{"formula": "Sc4GaC2Sb", "sg": "P-6m2", "case": "(11-20) surface, 8.3 Å film", "xc": "HSE06", "workfunction [eV]": 2.81}
{"formula": "HfZrSe2Te2", "sg": "No. 6", "case": "two-dimensional structure, 4-layer", "xc": "rVV10", "remark": "doubtful", "workfunction [eV]": 5.07}
{"formula": "Mg3Y3Cu2Ga", "sg": "P-62m", "case": "(10-10) surface, 12.9 Å film", "xc": "HISS", "workfunction [eV]": 3.14}
{"formula": "ZrInSeS", "sg": "No. 160", "case": "(11-20) surface, slab thickness = 3.6 Å", "xc": "LDA", "workfunction [eV]": 4.36}
{"formula": "Sc4RhGa3", "sg": "P4/mmm", "case": "(110) surface, 11.6 Å film", "xc": "HSEsol", "workfunction [eV]": 4.07}
{"formula": "SrRu2O6", "sg": "No. 162", "case": "(10-11) surface, slab thickness = 13.5 Å", "xc": "PBEsol", "workfunction [eV]": 4.89}
{"formula": "La2CuZnSi2", "sg": "P-6m2", "case": "(11-20) surface, 4.2 Å film", "xc": "HSE06", "workfunction [eV]": 3.13}
{"formula": "CaMgAu2", "case": "(10-10) film, about 9 Å thick (on the ordered crystal's own axes), with Zn for the outermost Au", "xc": "vdW-DF-C09", "workfunction [eV]": 2.63}
{"formula": "Hf5MnRh4", "sg": "No. 123", "case": "(110) surface, slab thickness = 4.5 Å", "xc": "HSE06", "workfunction [eV]": 3.89}
{"formula": "FePdAl2", "sg": "P4/mmm", "case": "(110) surface, 6.2 Å film", "xc": "AM05", "workfunction [eV]": 4.63}
{"formula": "Ir3Co", "sg": "No. 166", "case": "(11-20) surface, slab thickness = 6.7 Å", "xc": "HSE06", "remark": "doubtful", "workfunction [eV]": 4.53}
{"formula": "BaSrGe3", "sg": "No. 63", "case": "(001) surface, slab thickness = 4.2 Å", "xc": "rev-vdW-DF2", "workfunction [eV]": 3.02}
{"formula": "TaB2", "sg": "No. 141", "case": "(100) surface, slab thickness = 7.9 Å", "xc": "HSE06", "workfunction [eV]": 5.07, "experiment": "TaB2 (P6/mmm): work function 4.09 eV (298 K)"}
{"formula": "CoCu2Al8", "sg": "No. 12", "case": "(001) surface, slab thickness = 9.9 Å", "xc": "vdW-DF-C09", "workfunction [eV]": 3.91}
{"formula": "D019 Fe3Ge", "case": "(10-11) surface, slab thickness = 15.1 Å", "xc": "PBEsol", "workfunction [eV]": 4.36}
{"formula": "In2GaSb3", "sg": "No. 12", "case": "(110) surface, slab thickness = 8.6 Å", "xc": "HSE06", "workfunction [eV]": 4.45}
{"formula": "CaAlSi", "sg": "No. 109", "case": "(100) surface, slab thickness = 12.6 Å", "xc": "r2SCAN+D3(BJ)", "workfunction [eV]": 3.67}
{"formula": "ZrNiSi2", "sg": "No. 63", "case": "(001) surface, slab thickness = 7.6 Å", "xc": "PBEsol", "workfunction [eV]": 4.40}
{"formula": "V4AlSe8", "sg": "F-43m", "case": "(001) surface, 15.1 Å film", "xc": "PBEsol", "workfunction [eV]": 5.08}
{"formula": "PtTa2S4Se2", "sg": "No. 12", "case": "two-dimensional structure, number of layers: 1", "xc": "HSE06+D3(BJ)", "remark": "doubtful", "workfunction [eV]": 5.33}
{"formula": "Y3IrPd2Al3", "sg": "No. 189", "case": "(10-10) surface, slab thickness = 12.1 Å", "xc": "LDA", "workfunction [eV]": 2.74}
{"formula": "CrPd4", "sg": "No. 87", "case": "(001) surface, slab thickness = 3.9 Å", "xc": "HSE06", "remark": "not the ground state", "workfunction [eV]": 4.67}
{"formula": "Ca2Pd4InSn", "sg": "P-3m1", "case": "(10-10) surface, 11.8 Å film", "xc": "rMS-RPBEl", "workfunction [eV]": 3.19}
{"formula": "Fr2NbBr6", "sg": "No. 225", "case": "(110) surface, slab thickness = 11.4 Å", "xc": "HISS", "workfunction [eV]": 4.73}
{"formula": "TaNbMoCr", "sg": "No. 216", "case": "(110) surface, slab thickness = 4.4 Å", "xc": "HSE06", "workfunction [eV]": 4.50}
{"formula": "La6AgGa", "sg": "I4/mmm", "case": "(100) surface, 13.3 Å film", "xc": "HSEsol", "workfunction [eV]": 2.93}
{"formula": "RuRh3", "sg": "No. 139", "case": "(100) surface, slab thickness = 7.5 Å", "xc": "HSE06", "workfunction [eV]": 5.24}
{"formula": "Cr2AgS4", "sg": "No. 12", "case": "(001) surface, slab thickness = 10.5 Å", "xc": "PBEsol", "workfunction [eV]": 5.19}
{"formula": "NbIr", "sg": "No. 51", "case": "(100) surface, slab thickness = 13.7 Å", "xc": "rev-vdW-DF2", "workfunction [eV]": 4.57}
{"formula": "SrAg2Zn", "sg": "No. 160", "case": "(11-20) surface, slab thickness = 4.5 Å", "xc": "MS-B86bl", "workfunction [eV]": 3.32}
{"formula": "Co2MoSi3", "sg": "No. 160", "case": "(11-20) surface, slab thickness = 3.8 Å", "xc": "PBEsol", "workfunction [eV]": 4.78}
{"formula": "ScZr3Ru4", "sg": "No. 166", "case": "(10-10) surface, slab thickness = 6.6 Å", "xc": "r2SCAN+SOC", "workfunction [eV]": 3.46}